Computed values

MgFeF6 [R-3] by PBEsol+SOC (remark: doubtful: the average over energy may be far from the value at the Fermi level itself, and can even change the other way) → density of states N(E) averaged over approximately E_F ± 0.2 eV 0.620 states/eV per atom
PdPt2Al3 [P4/mmm], on the lattice of PdNi2Al3 by WC → density of states N(E) averaged over approximately E_F ± 0.2 eV 0.298 states/eV per atom
LiMgLaPd2 [I-4m2], +1.6% uniaxial strain along [100] by OFR2 → density of states N(E) averaged over approximately E_F ± 0.2 eV 0.481 states/eV per atom, strain-induced change in total energy 0.701 meV/atom, uniaxial stress (+ tensile, − compressive) 0.986 GPa
PtTeSe [P3m1] by GGA-PBEsol (remark: doubtful: it relaxed to a cell whose proportions differ from the given one's by over 8%) → density of states N(E) averaged over approximately E_F ± 0.2 eV 0.347 states/eV per atom, mean Fermi velocity ⟨v_F⟩ 5.217 10⁵ m/s, direction-averaged ω_p 3.970 eV, intraband plasma frequency ω_p (E ∥ ab) 4.109 eV, bare c-axis plasma frequency ω_p,c 3.674 eV, direction-averaged ρλ 20.11 10⁻¹⁶ Ω m²
YPd [Cmcm], +2.4% uniaxial strain along [010], other dimensions held by OFR2 → density of states N(E) averaged over approximately E_F ± 0.2 eV 0.702 states/eV per atom, mean Fermi velocity ⟨v_F⟩ 4.646 10⁵ m/s, strain-induced change in total energy 5.149 meV/atom, uniaxial stress (+ tensile, − compressive) 3.103 GPa
PdTe2 [P-3m1], -0.75% uniaxial strain along [0001] by HSE06 → density of states N(E) averaged over approximately E_F ± 0.2 eV 0.384 states/eV per atom, mean Fermi velocity ⟨v_F⟩ 7.090 10⁵ m/s, strain-induced change in total energy 0.196 meV/atom, uniaxial stress (+ tensile, − compressive) -0.435 GPa
Ag3CuAl4 [P4/mmm], on the lattice of Ru3CuAl4 by MS-B86bl → density of states N(E) averaged over approximately E_F ± 0.2 eV 0.286 states/eV per atom
Y2TiInN [P4/mmm], on the lattice of Y2HfInN by r2SCAN+rVV10 → density of states N(E) averaged over approximately E_F ± 0.2 eV 0.412 states/eV per atom, spin polarisation near the Fermi level 27.38 %, largest atomic spin magnetic moment 1.044 Bohr magnetons
Si5C [I-4m2], at 10 GPa by rSCAN → density of states N(E) averaged over approximately E_F ± 0.2 eV 0.045 states/eV per atom
HfAl7 [Fm-3m], on the lattice of HfGa7 by GGA-PBEsol → density of states N(E) averaged over approximately E_F ± 0.2 eV 0.544 states/eV per atom
Zr4InB2Se [P-6m2], on the lattice of Zr4InC2Se by GGA-PBEsol → density of states N(E) averaged over approximately E_F ± 0.2 eV 0.529 states/eV per atom
VSTe [R-3m] by rVV10 → density of states N(E) averaged over approximately E_F ± 0.2 eV 0.839 states/eV per atom, spin polarisation near the Fermi level 75.73 %, VRH shear modulus G 15.58 GPa, VRH Young's modulus 40.02 GPa, elastic stiffness c11 68.78 GPa, elastic stiffness c12 29.94 GPa
BaAgO2 [Cmcm], on the lattice of BaRhO2 by r²SCAN → density of states N(E) averaged over approximately E_F ± 0.2 eV 0.600 states/eV per atom
Ga3AlBi3As [Pm] by GGA-PBEsol → density of states N(E) averaged over approximately E_F ± 0.2 eV 0.089 states/eV per atom
La2GaTe [R-3m] by LDA → density of states N(E) averaged over approximately E_F ± 0.2 eV 0.742 states/eV per atom, mean Fermi velocity ⟨v_F⟩ 3.072 10⁵ m/s
NbW [Fd-3m] by rMS-RPBEl → density of states N(E) averaged over approximately E_F ± 0.2 eV 0.629 states/eV per atom, mean Fermi velocity ⟨v_F⟩ 7.549 10⁵ m/s, total energy with respect to the Cmmm structure -20.13 meV/atom
BaAu2Sn2 [P2_1/m] by TPSS (remark: doubtful) → density of states N(E) averaged over approximately E_F ± 0.2 eV 0.495 states/eV per atom
ScSb [P63/mmc], at 1 GPa by r2SCAN+rVV10 → density of states N(E) averaged over approximately E_F ± 0.2 eV 0.190 states/eV per atom, mean Fermi velocity ⟨v_F⟩ 5.084 10⁵ m/s
TaCo2Ga [Fm-3m] by v2-sregTM → density of states N(E) averaged over approximately E_F ± 0.2 eV 0.214 states/eV per atom, mean Fermi velocity ⟨v_F⟩ 4.537 10⁵ m/s, spin polarisation near the Fermi level 99.97 %, largest atomic spin magnetic moment 1.064 Bohr magnetons
NiB [Cmcm], -3% uniaxial strain along [010] by AM05 → density of states N(E) averaged over approximately E_F ± 0.2 eV 0.291 states/eV per atom, mean Fermi velocity ⟨v_F⟩ 4.430 10⁵ m/s, strain-induced change in total energy 9.132 meV/atom, uniaxial stress (+ tensile, − compressive) -12.97 GPa
B20 PtAl [P213] by AM05 → density of states N(E) averaged over approximately E_F ± 0.2 eV 0.218 states/eV per atom
Au4Ga3 [I4/mmm], on the lattice of Au4Al3 by HSE06 → density of states N(E) averaged over approximately E_F ± 0.2 eV 0.191 states/eV per atom
YPtAuAg [I-4m2], +1% uniaxial strain along [001], other dimensions held by HSE06 → density of states N(E) averaged over approximately E_F ± 0.2 eV 0.309 states/eV per atom, mean Fermi velocity ⟨v_F⟩ 6.826 10⁵ m/s, strain-induced change in total energy 1.196 meV/atom, uniaxial stress (+ tensile, − compressive) 1.999 GPa
In2CO [R-3m] by HSE06 → density of states N(E) averaged over approximately E_F ± 0.2 eV 0.063 states/eV per atom, VRH shear modulus G 47.06 GPa, VRH Young's modulus 127.0 GPa, elastic stiffness c11 218.6 GPa, elastic stiffness c12 120.8 GPa, elastic stiffness c13 81.39 GPa